First-principles data

- a-InGaZnO (In:Ga:Zn = 10:1:1), In atom (neighbours O at 2.13, 2.15, 2.16 and 2.17 Å; H at 1.82 Å; nearest metal In at 3.17 Å; 1.82 Å from the defect) at an O vacancy holding one H (charge -1; as H on metal; the missing O was bonded to 3 In; nearest metals In at 2.1 Å, In at 2.2 Å, In at 2.3 Å, In at 2.6 Å and In at 3.6 Å): HSE06 ΔSCF on r2SCAN geometries (remark: not checked against measurements; a learned potential made the glass; it may ionize in a larger cell; metals trap two of the electrons, and in HSE06 such forms are almost never as stable as charge +1; without the cell's charged background, about 0.2 eV higher per unit of positive charge) core-level In 3d binding-energy shift (relative to its element's mean in the defect-free film) 0.37 eV
- bare GaAs(110), surface Ga atom (bonded to 2 As, and to 2 O of the adsorbate; 0.6 Å below the adsorbate-free surface's top heavy atom) beside reacted O3 (split into O2 (on As and Ga) and O (on Ga)), coverage 0.74 per nm²: PBEsol ΔSCF on r2SCAN+rVV10 geometries (remark: its lab check passed, but had no case like this; its calibration, in a metal, may not carry over; other products may be lower) core-level Ga 2p3/2 binding energy (from the vacuum level of the adsorbate-free surface, calibrated to one measured line) 1122.15 eV
- pristine β-Ga₂O₃(010), S atom (in C2H5S; bonded to C, and to 2 Ga of the surface) of reacted EtSH (split into C2H5S (on Ga) and H (on O)), coverage 0.73 per nm²: r2SCAN ΔSCF on r2SCAN+rVV10 geometries (remark: not checked against measurements; the surface is metastable, as it has a lower form; other products may be lower) core-level S 2p3/2 binding-energy shift (relative to S bonded to H and C in gaseous EtSH) -0.54 eV, initial-state part of the S 2p3/2 shift (relative to S bonded to H and C in gaseous EtSH) 1.62 eV, final-state (screening) part of the S 2p3/2 shift (relative to S bonded to H and C in gaseous EtSH) -2.16 eV
- wurtzite-structure (B4) CoO(0001) with 5.7 bridging OH per nm², standing in for the native oxide of cobalt, reaction MoO2Cl2 → MoO2Cl* + Cl*, 1.40 nm² cell: r2SCAN+rVV10 (remark: other bonds change too) Bader charge of the reacting Co atom at the transition state 1.23 e, Bader charge of the reacting O atom at the transition state -1.05 e, Bader charge of the reacting Mo atom at the transition state 2.54 e, Bader charge of the reacting Cl atom at the transition state -0.69 e
- Rh(111)/Si-terminated 3C-SiC(111) coincidence interface containing Al, one solute atom per 0.75 nm², matched at 4:3 surface cells, rotated by 30°, SiC strained by 0.7% and 0.7%: r2SCAN meta-GGA (remark: not checked against measurements; an idealized interface, with no sites tried inside the SiC) segregation energy from a substitutional site in bulk Rh (negative if bound) (most stable site) -0.07 eV
- hydroxylated (1̄11) surface of monoclinic HfO₂, bearing 2.3 terminal and 2.3 bridging OH groups per square nanometre, reaction O-H* + Ir(acac)3 → O-Ir(acac)2* + Hacac (first ligand exchange), 1.31 nm² cell: RPBE//r2SCAN+rVV10 (remark: not checked against measurements; a structure isn't fully relaxed; that state lies past the path's highest saddle) adsorption energy before reaction (negative if bound) 1.00 eV
- amorphous InGaZnO4 of low density (4.75 g/cm³), In atom (neighbours O at 2.11, 2.14, 2.32, 2.43 and 2.56 Å; H at 1.79 Å; nearest metal Ga at 3.01 Å; 1.79 Å from the defect) at interstitial H (charge -1; as H on metal; nearest metals In at 1.8 Å, Ga at 2.8 Å, In at 3.1 Å, In at 3.1 Å and Zn at 3.2 Å): r2SCAN meta-GGA (remark: such values missed their lab check, which had only other elements; a learned potential made the glass; usually not the lowest form at this charge) quadrupole coupling C_Q of ¹¹⁵In 425 MHz, field-gradient asymmetry η 0.79
- clean Mo(110) vs. a-Si₃N₄ bearing 4.3 NH₂/nm² and 4.3 NH/nm², initial uptake of MoCl5 after the inhibitor 1,2,4-triazole (100 Pa; a full layer wherever it stays), precursor at 10 Pa: transition-state theory on rev-vdW-DF2//r2SCAN+rVV10 (no better than guessing on published processes) (remark: this method missed its lab check on sticking probabilities; first steps on ideal surfaces, not a film's selectivity; one patch of a glass that a learned potential made; the slab has a lower form; this approach missed its lab check on selectivity; uptake on Mo(110) may be too high; uptake on Si3N4 may be too high) log10 of the uptake rate on Mo(110) over that on Si3N4 (250 °C) 0.0, log10 of the uptake rate on Mo(110) over that on Si3N4 (400 °C) 0.5
- zinc-blende CdS (space group F-43m), As on S's site: r2SCAN meta-GGA distance from the As atom to its nearest neighbour, S (charge +3) 2.29 Å, displacement of the As atom from the lattice site (charge +3) 1.66 Å, distance from the As atom to its nearest neighbour, S (charge +2) 2.28 Å, displacement of the As atom from the lattice site (charge +2) 0.74 Å, distance from the As atom to its nearest neighbour, Cd (charge 0) 2.56 Å, displacement of the As atom from the lattice site (charge 0) 0.05 Å
- amorphous In-Ga-Zn oxide (In:Ga:Zn = 2:2:1), Ga atom (bonded to 4 O; 2.45 Å from the defect) at interstitial H (charge -1; as H on metal; nearest metals In at 1.7 Å, Ga at 2.5 Å, Ga at 2.6 Å, Ga at 3.3 Å and Ga at 3.3 Å): HSE06 on r2SCAN geometries (remark: such values missed their lab check; a learned potential made the glass; the structure isn't a minimum in HSE06; usually not the lowest form at this charge) quadrupole coupling C_Q of ⁷¹Ga -26.0 MHz
- clean Ru(0001), full inhibitor layer of phenylphosphonic acid (bound by PhPO3H2 → PC6H6O3* + ½ H2), 1.57 nm² cell, 1.9 molecules per nm²: optB88-vdW//r2SCAN+rVV10 (remark: r2SCAN+rVV10 missed its lab check on layers' densities and losses) mean reaction energy per molecule -3.66 eV, reaction energy of putting back the most weakly held molecule -3.62 eV
- the gas-phase ion-pair formation e⁻ + PbF → Pb⁺ + F⁻ + e⁻: CCSD(T)//ωB97X-D3(BJ) (remark: not checked against measurements) thermochemical threshold energy at 0 K 7.75 eV
- Al-doped rutile TiO₂ with 2 Al replacing Ti and 1 O vacancy per 8 formula units, lowest arrangement found, (001) film at -1% biaxial strain, space group Cm, the ideal rutile cell's axes a ≤ b: PBEsol on r2SCAN+rVV10 geometries (remark: this method missed its lab check) optical permittivity along a 5.66, optical permittivity along b 5.66, optical permittivity along c 6.53
- a-In-Ga-Zn-O (In:Ga:Zn = 5:1:3) containing an O_i defect, at a site where it rests at charge 0 as a peroxide ion, with O bonded to In at 2.17 Å, In at 2.21 Å, and O bonded to Zn at 2.00 Å, Zn at 2.07 Å, Zn at 2.19 Å: r2SCAN meta-GGA (remark: a learned potential made the glass; not checked against measurements, and a related check on crystals missed; the RPA puts such levels lower in energy; one site in one model) transition level below conduction band (0/-2) 0.79 eV
- the reaction N2H4* → 2 NH2* on Cu(111): harmonic transition-state theory on r2SCAN+rVV10//rev-vdW-DF2 (remark: the same calculation in rev-vdW-DF2 missed its lab check on barriers) log10 of the forward rate constant in s⁻¹ (200 °C) 6.3, log10 of the forward rate constant in s⁻¹ (300 °C) 7.5, log10 of the forward rate constant in s⁻¹ (400 °C) 8.3, log10 of the backward rate constant in s⁻¹ (300 °C, per site at unit coverages) -3.3, log10 of the reaction probability per collision from the gas (300 °C) -0.4
- clean Ir(111), F atom (bonded to Mo, and to Ir of the surface; one of 3 alike) of intact adsorbed MoF6, coverage 0.98 per nm²: RPBE ΔSCF on r2SCAN+rVV10 geometries (remark: its lab check passed, but had no case like this; partly dissociated, with a bond stretched by over 18%) core-level F 1s binding energy (from the Fermi level, calibrated to one measured line) 682.98 eV
- gas-phase reaction SeHCl → SeCl + H: PBE0-D3(BJ) bond dissociation enthalpy at 298 K 289.3 kJ/mol, reaction entropy at 298 K and 1 bar 96 J/(mol K)
- interstitial O₂ in an amorphous In–Ga–Zn oxide with atomic ratio In:Ga:Zn = 1:3:2, at a site beside a void where it rests at charge 0 as a triplet O2 molecule, with O bonded to In at 2.39 Å, and O bonded to Zn at 2.41 Å: HSE06 (relaxed in HSE06) (remark: a learned potential made the glass; not checked against measurements, and a related check on crystals missed; one site in one model) transition level below conduction band (0/-2) 1.08 eV, transition level below conduction band (0/-1) 1.25 eV, transition level below conduction band (-1/-2) 0.90 eV
- Au, r2SCAN structure: LAK + Boltzmann transport with a constant relaxation time (remark: the same calculation in r2SCAN missed its lab check on Hall coefficients for a constant mean free path) ordinary weak-field Hall coefficient at 295 K (negative if electron-like) -0.885 ×10⁻¹⁰ m³/C
- rutile MgF2 (space group P42/mnm), Sc on Mg's site, with the pure elements as reservoirs: rev-vdW-DF2 with HSE06 band edges (remark: not checked against measurements) formation energy with Fermi level in mid gap -1.62 eV, most stable charge with Fermi level in mid gap 1 e
- polar o-Hf₀.₅Zr₀.₅O₂ with 6.25% of the cations replaced by Ce, clamped to the polar phase's (001) plane at -3% biaxial strain, in its own lowest orientation, one quasi-random Hf15Zr15Ce2O64 cell: r2SCAN+rVV10 effective coordination number of Ce 6.6, mean bond length of Ce 2.251 Å, effective coordination number of Hf 6.8, mean bond length of Hf 2.127 Å, effective coordination number of Zr 6.7, mean bond length of Zr 2.139 Å
- NH₃(ads) → NH₂(ads) + H(ads) on the Mo(111) surface: RPBE//rev-vdW-DF2 activation barrier from the adsorbed reactant 0.96 eV, energy of the transition state relative to the gas-phase reactant 0.28 eV
- a-SiCN:H (39 at.% H, Si₃₆N₂₂C₂₈H₅₄), reaction Si-C + CH3OH → Si-OCH3 + H-C of one molecule with one Si-C bond, lowest found in a search over such bonds: rev-vdW-DF2 on r2SCAN+rVV10 geometries (remark: the same calculation in r2SCAN+rVV10 missed its lab check on reaction energies; the glass is a bond-switching model) reaction energy (from the free gas and the empty glass, negative if favourable) -2.06 eV
- Yb-doped wurtzite GaN with Yb on 8.33% of cation sites, stress-free, one quasi-random Ga44Yb4N48 cell: r2SCAN+rVV10 density 6.544 g/cm³, effective polar phonon frequency (perpendicular to c) 542 cm-1, effective polar phonon frequency (along c) 505 cm-1
- cubic Cu₃AsS₄ (space group P4̄3m), r2SCAN structure: r2SCAN + SOC + Boltzmann transport with a constant mean free path (remark: the same calculation in r2SCAN missed its lab check; the mean Hall coefficient's sign depends on the scattering that is assumed) ordinary weak-field Hall coefficient at 295 K (negative if electron-like) 9.76 ×10⁻¹⁰ m³/C
- 4H-SiC (P63mc) with Te on 1.56% of the Si sites (7.6×10²⁰ cm⁻³), periodic array of neutral dopants, site beside 4 C (hexagonal), at the undoped r2SCAN lattice, site symmetry 3m, no spin-orbit coupling: HSE06 on r2SCAN geometries (remark: not checked against measurements; another form is close in energy, and other methods may prefer it) computed mean energy of the impurity band in the gap (above the valence band edge) 2.04 eV, computed bottom of the impurity band in the gap (above the valence band edge) 1.77 eV, computed top of the impurity band in the gap (above the valence band edge) 2.12 eV, filling of the impurity band in the gap 100 %, share on Te of the impurity band in the gap 34 %, share on Te's neighbors of the impurity band in the gap 33 %
- cubic NiAl (space group Pm3̄m), random distribution of nickel vacancies, 2.8 per 100 lattice sites, or 6% of the Ni sites: DFT (PBEsol) density 5.88 g/cm³, volume change from the perfect crystal with as many sites (uncertain by 0.5 points or more) -0.4 %
- the gas-phase dissociative ionization e⁻ + AsH2(vinyl) → AsH(vinyl)⁺ + H + 2 e⁻: r2SCAN-D4//ωB97X-D3(BJ) (remark: not checked against measurements) thermochemical threshold energy at 0 K 11.11 eV
- rutile TiO₂ codoped with 1 Al_Ti and 1 Ta_Ti per 8 f.u., lowest arrangement found, stress-free, space group Cm, the ideal rutile cell's axes a ≤ b, single domain at 0 K and fixed strain: r2SCAN+rVV10 with PBEsol's Born charges and ε∞ (remark: this method missed its lab check; the cell is polar, so this may be a frozen ferroelectric's response; undoped rutile TiO2 comes out much too soft) permittivity between fields of ±1 MV/cm (along b) 115, polarization induced by 1 MV/cm (along b, in the stiffer sense) 10.12 μC/cm², energy density stored at 1 MV/cm (along b, in the stiffer sense) 5.05 J/cm³, polarization induced by 1 MV/cm (along b, in the softer sense) 10.15 μC/cm², energy density stored at 1 MV/cm (along b, in the softer sense) 5.09 J/cm³
- amorphous Si₃N₄ with 4.3×10¹⁴ cm⁻² NH₂ and 4.3×10¹⁴ cm⁻² NH, reaction NH2* + benzaldehyde → N=C7H6* + H2O, 1.16 nm² cell, gas at 10 Pa: transition-state theory on optB88-vdW//r2SCAN+rVV10 (remark: r2SCAN+rVV10 missed its lab check on sticking probabilities; its edge-sharing tetrahedra may be unusually reactive; one patch of a glass that a learned potential made; the saddle may be that of another motion; the slab has a lower form; with estimated vibrations) log10 of the rate constant of the reaction from the adsorbed state in s⁻¹ (250 °C) -5.3
- the gas-phase protolysis TiBr4 + (CH3)3CNH2 → Ti((CH3)3CNH)Br3 + HBr: ωB97M-V//ωB97X-D3(BJ) Eckart tunneling factor at the highest transition state (100 °C) 1.6, Eckart tunneling factor at the highest transition state (200 °C) 1.3, Eckart tunneling factor at the highest transition state (300 °C) 1.2, Eckart tunneling factor at the highest transition state (400 °C) 1.2
- lone ruthenium adatom on suspended monolayer graphene with a subnanometre pore of one missing C6 ring, its 6 rim atoms replaced by nitrogen: rev-vdW-DF2 on r2SCAN+rVV10 geometries (remark: the same calculation in r2SCAN+rVV10 missed its lab check) binding energy (at its deepest site, against the free atom, positive if bound) 5.10 eV, energy relative to an adatom on the pristine sheet (at its deepest site) -3.27 eV